Crystal, Space group, System, Functional, Remark, Result
monoclinic hafnium(IV) oxide, -, "Ag_i, charge +2, spin 1/2, about Ci symmetry, nucleus: Hf with 7 O at 2.04 to 2.22 Å, 2.99 Å from the atom with the most spin, mean of 2 alike", PBEsol on HSE06 geometries, -, net spin within the atom's Voronoi cell -0.003 electrons
In at the Σ13 (31-40)[0001] symmetric tilt grain boundary in hcp Ru, -, "most stable site, one solute atom per 0.83 nm²", r2SCAN, -, r_min(In–Ru) measured from the solute 2.72 Å; Bader partial charge of the In impurity atom 0.62 e; volume of the Voronoi polyhedron around the In solute 16.9 Å^3
amorphous oxide with a metal composition of In:Ga:Zn = 1:3:6, -, "Zn atom (bonded to 4 O; 3.51 Å from the defect) at interstitial H (charge +1; as a hydroxyl; nearest metals Ga at 2.4 Å, Ga at 2.5 Å, Zn at 2.8 Å, In at 3.4 Å and Zn at 3.5 Å)", HSE06 on r2SCAN geometries, such values missed their lab check; a learned potential made the glass, ⁶⁷Zn quadrupole coupling C_Q (eQV_zz/h) 13.0 MHz
α-cristobalite SiO2(101) surface with 4.9 single silanol groups per nm², -, "band of the Si-O stretch of OH bonded to Hf and Si (one mode per cell) at the reacting site after the step O-HfI3* + H2O → O-HfI2(OH)* + HI (earlier: HfI4 binds at O-H and loses I as HI), 1.6 nm² cell", PBEsol, "not checked against measurements; the product may have lower forms; less sure, as it couples to atoms that were held; rough, from few k-points", "infrared band strength per cell, summed over the two in-plane axes 330 km/mol"
amorphous oxide with a metal composition of In:Ga:Zn = 2:1:3, -, "O atom (bonded to 1 In and 3 Zn; 2.73 Å from the defect) at an O vacancy holding two H (charge +2; as one H on metal and a hydroxyl; the missing O was bonded to 3 In and 1 Zn; nearest metals In at 2.1 Å, In at 2.1 Å, Zn at 2.5 Å, In at 2.6 Å and Zn at 3.2 Å)", r2SCAN, such values missed their lab check; a learned potential made the glass, C_Q (e²qQ/h) of ¹⁷O -0.80 MHz; ηQ 0.72
Ge-doped polar orthorhombic Hf0.75Zr0.25O2 (Pca2₁) with Ge on 3.12% of cation sites, -, "stress-free, one quasi-random Hf23Zr8GeO64 cell", r2SCAN+rVV10, -, "unit-cell volume per cation site 33.27 Å^3; d_polar, anion average, referenced to fluorite sites 0.266 Å"
o-HfO2 (Pca21) with 12.5 cation % La filled layer by layer into adjacent cation planes stacked along [001] and compensating vacancies at 3.12% of the O positions, -, "stress-free, Hf28La4O62 cell", r2SCAN, not checked against measurements; the polar phase is strongly distorted, mean high-frequency relative permittivity 4.66
an antiparallel bilayer of MgCl2 on HfS2 in AbC BaC stacking, -, "sites lettered from the bottom, anions in capitals, strained to a common lattice", r2SCAN+rVV10, not checked against measurements, theoretical band-gap energy 1.6 eV
a shorted capacitor of polar (Pca21) ZrO2 (001) between W(110) electrodes, -, "8 cation planes thick, bcc W strained to fit the film, abrupt single-domain model, polarization counted from cubic fluorite, with 1/2 O removed for each outermost cation at its top interface, polarized toward the top interface, planes counted from the interface that the polarization points away from", r2SCAN+rVV10, not checked against measurements, layer-resolved out-of-plane cation–anion polar shift (cation layer 2) 0.26 Å; layer-resolved out-of-plane cation–anion polar shift (cation layer 3) 0.27 Å; layer-resolved out-of-plane cation–anion polar shift (cation layer 4) 0.28 Å; layer-resolved out-of-plane cation–anion polar shift (cation layer 5) 0.28 Å; layer-resolved out-of-plane cation–anion polar shift (cation layer 6) 0.28 Å; layer-resolved out-of-plane cation–anion polar shift (cation layer 7) 0.28 Å
amorphous In-Ga-O with In:Ga = 1:2, -, "Ga atom (bonded to 4 O; 3.25 Å from the defect) at an O vacancy (charge +2; the missing O was bonded to 1 In and 2 Ga; nearest metals Ga at 2.0 Å, Ga at 2.1 Å, In at 2.2 Å, Ga at 3.3 Å and Ga at 3.5 Å)", r2SCAN, "not checked against measurements; a learned potential made the glass; without the cell's charged background, about 0.2 eV higher per unit of positive charge; with the core hole its sign may differ", Ga 1s BE shift (initial state only) vs. mean Ga BE of the defect-free film -0.05 eV; initial-state Ga 1s core-level binding energy shift relative to the same atom in the defect-free structure 0.13 eV
(110)-oriented molybdenum with 4.8 × 10¹⁴ chlorine atoms/cm² added to its bare surface, -, "recoil ejection of MoCl from the surface, kick along the outward normal to the group MoCl as a whole with ligands that it shared with its neighbours, which has 10 Mo-Mo, 1 Mo-Cl and 2 Cl-Mo bonds to the surface and whose Mo lies 1.82 Å below the highest atom, 0.84 nm² cell at 0 K", PBEsol on r2SCAN geometries, the same calculation in r2SCAN missed its lab check on differences between elements' cohesive energies, single-point removal energy of neutral MoCl with no geometry optimization 9.88 eV
hexagonal lanthanum sesquioxide, P-3m1, "Si_La–Sr_La center, charge +1, spin 1/2, about C1 symmetry, nucleus: O with 1 Si at 1.65 Å and 2 La at 2.62 to 2.73 Å, 2.8 Å from the atom with the most spin", HSE06, "a lower, rearranged state exists", oxygen-17 hyperfine interaction tensor eigenvalue closest to zero -1.53 MHz; intermediate-magnitude principal value of the ¹⁷O hyperfine tensor -1.85 MHz; oxygen-17 hyperfine interaction tensor eigenvalue farthest from zero -30.7 MHz; core-polarization contribution to the ¹⁷O isotropic hyperfine coupling constant 8.02 MHz
"Ir(111), with a quarter layer of O in fcc hollows (2×2)", -, "C atom (bonded to O and Co; one of 4 alike) of intact adsorbed dicobalt hexacarbonyl tert-butylacetylene, coverage 0.98 per nm²", r2SCAN ΔSCF on r2SCAN+rVV10 geometries, "its lab check passed, but had no case like this; at best metastable, as a reacted form is lower; a charge-transfer final state, so the main line may lie higher", "C 1s BE (vs. EF, one-point calibration to experiment) 286.44 eV"
unimolecular gas-phase decomposition of Mo(CO)3(PH3) to Mo(CO)3 + PH3, -, -, CCSD(T)//ωB97X-D3(BJ), not checked against measurements, bond dissociation energy (BDE) at 0 K 1.28 eV
layered hexagonal (held flat) AlN with Zn on 12.5% of the cation sites and Sn on 12.5% of the cation sites, -, "stress-free, one quasi-random Al36Zn6Sn6N48 cell", LDA, not checked against measurements, a-axis lattice constant 3.329 Å; unit-cell edge c 4.317 Å
interstitial H near the interface of Si3N4 on Si(111), -, "5.4 Å into the amorphous Si3N4 from interface 1, bonded to 1 N at charge +1, bonded to 1 Si at charge -1", r2SCAN, one site in one model; its depth differs with its charge; the same calculation in HSE06 missed its lab check, "Et − Ev (+1/-1), Si 0.64 eV"
ZnTe (F-43m) at a substitutional Cl doping level of 2.8×10²⁰ cm⁻³ (Te-site dopant fraction x = 1.56%), -, "periodic array of neutral dopants, at the undoped r2SCAN+rVV10 lattice, no spin-orbit coupling", LAK on r2SCAN geometries, the same calculation in HSE06 missed its lab check; the band is ill-defined at some k-points; the Fermi level is uncertain; the sampled k-points may miss some valleys, "EF − EV 2.516 eV; increase in the optical gap ΔEg,opt 0.421 eV"
amorphous Ga-Zn oxide (Ga:Zn = 2:1), -, "Zn atom (with a share of the trapped electrons; neighbours O at 1.94, 1.96 and 2.25 Å; nearest metal Zn at 2.42 Å; 1.64 Å from the defect) at an O vacancy (charge 0; the missing O was bonded to 2 Ga and 2 Zn; nearest metals Zn at 1.6 Å, Zn at 1.6 Å, Ga at 1.9 Å, Ga at 2.5 Å and Ga at 3.5 Å)", r2SCAN, such values missed their lab check; a learned potential made the glass, ⁶⁷Zn quadrupole coupling C_Q (eQV_zz/h) 25.7 MHz; ηQ 0.26
hydroxylated alpha-phase Al2O3 (0001) with 15.3 × 10¹⁴ bridging OH groups per cm², -, "Cl atom (bonded to Sn; accepting 2 H bonds from O; one of 2 alike) of intact adsorbed SnCl2, coverage 0.73 per nm²", HSE06 ΔSCF on r2SCAN+rVV10 geometries, "its lab check passed, but had no case like this", "Cl 2p3/2 BE (vs. E_vac of the adsorbate-free surface, one-point calibration to experiment) 202.13 eV"
Si–N bond cleavage by aqueous H2F3⁻ in the silicon nitride cluster model Si(NHSiH3)2(NH2)-NHSiH3, -, "3 further explicit waters, etchant at 1 mol/L, associative path", r2SCAN-D4/SMD//B3LYP-D4, this method missed its lab check, free energy of the third transition state (Si-N bond breaking) with respect to the isolated reactants at 25 °C -11.6 kJ mol⁻¹; ΔG(separated reactants → product complex) at 25 °C -85.3 kJ mol⁻¹
bixbyite In2O3, Ia-3, "Re on In's site, on the In site with 6 O neighbours at a mean 2.18 Å, net spin 2 μB at charge +2 and 3 μB at charge +1, in a metastable form at charge +2", HISS, such values missed their lab check, "Eem for electron capture at q = +2 (vertical, if radiative) 0.37 eV; vertical photoionisation energy for electron release from charge state +1 2.47 eV"
amorphous oxide with a metal composition of In:Ga:Zn = 4:1:1, -, "In atom (bonded to 5 O; 3.60 Å from the defect) at interstitial H (charge +1; as a hydroxyl; nearest metals In at 2.5 Å, Zn at 2.5 Å, In at 2.6 Å, In at 2.8 Å and In at 3.0 Å)", r2SCAN, "not checked against measurements; a learned potential made the glass; without the cell's charged background, about 0.2 eV higher per unit of positive charge; with the core hole its sign may differ", In 1s BE shift (initial state only) vs. mean In BE of the defect-free film -0.28 eV; initial-state In 1s core-level binding energy shift relative to the same atom in the defect-free structure 0.15 eV
"rearranged form of amorphous Si3N4 with NH2 and NH, after adsorbing 3.4 HF per nm²", -, "removal of one surface atom as NH3(g), 1.16 nm² cell", RPBE//r2SCAN+rVV10, "not checked against measurements; a rebuilt layer, which a real surface needn't reach; an upper bound; one patch of a glass that a learned potential made; the starting surface has a lower form", "removal energy at the easiest site found, with any ligands taken from the surface 1.01 eV"
amorphous In-Zn-O with In:Zn = 1:3, -, "O atom (bonded to 2 In and 2 Zn at 2.10 to 2.20 Å), defect-free, quenched sample 5", r2SCAN with semicore states, such values missed their lab check; a learned potential made the glass, C_Q (e²qQ/h) of ¹⁷O 3.28 MHz